Simulation summary

* La4GeAs2S in P2/m: r2SCAN+rVV10 reflectivity (450 nm) 32 %, reflectivity (550 nm) 29 %, reflectivity (633 nm) 32 %, reflectivity (650 nm) 32 %
* InSn2GeTe4 in P2/m, No. 10: r2SCAN+rVV10 reflectivity (450 nm) 70 %, reflectivity (550 nm) 70 %, reflectivity (633 nm) 71 %, reflectivity (650 nm) 70 %
* Nb3GeB in Cmcm, No. 63: DFT-r2SCAN reflectivity (450 nm) 47 %, reflectivity (550 nm) 49 %, reflectivity (633 nm) 52 %, reflectivity (650 nm) 53 %
* ThCrB4 in Pbam, No. 55: DFT-r2SCAN reflectivity (450 nm) 41 %, reflectivity (550 nm) 44 %, reflectivity (633 nm) 44 %, reflectivity (650 nm) 44 %
* Ba2InBiP in P21/m, No. 11: r2SCAN+rVV10 reflectivity (450 nm) 36 %, reflectivity (550 nm) 33 %, reflectivity (633 nm) 32 %, reflectivity (650 nm) 32 %
* Hf2Pd2Ga3 in C2/m: DFT-r2SCAN reflectivity (450 nm) 53 %, reflectivity (550 nm) 57 %, reflectivity (633 nm) 57 %, reflectivity (650 nm) 57 %
* Ho7Rh3 in P63mc, No. 186: DFT-r2SCAN reflectivity (450 nm) 51 %, reflectivity (550 nm) 49 %, reflectivity (633 nm) 53 %, reflectivity (650 nm) 54 %
* Ca4Pd3Bi8 in P-4m2: r2SCAN+rVV10 reflectivity (450 nm) 47 %, reflectivity (550 nm) 69 %, reflectivity (633 nm) 74 %, reflectivity (650 nm) 75 %
* SrCdBi2 in I4/mmm, No. 139: r2SCAN+rVV10 reflectivity (450 nm) 56 %, reflectivity (550 nm) 44 %, reflectivity (633 nm) 41 %, reflectivity (650 nm) 39 %
* YAgCuTe3 in P21/m, No. 11: r2SCAN+rVV10 reflectivity (450 nm) 34 %, reflectivity (550 nm) 31 %, reflectivity (633 nm) 31 %, reflectivity (650 nm) 31 %
* Zr4InC2Sb in P-6m2, No. 187: DFT-r2SCAN reflectivity (450 nm) 43 %, reflectivity (550 nm) 51 %, reflectivity (633 nm) 54 %, reflectivity (650 nm) 55 %
* YIr2Al2 in I4/mmm, No. 139: DFT-r2SCAN reflectivity (450 nm) 54 %, reflectivity (550 nm) 57 %, reflectivity (633 nm) 57 %, reflectivity (650 nm) 58 %